HSE12s gives the (001) surface of Sr3SiO (Pnma) (10.6 Å film) an electron affinity (EA) of 1.6 eV.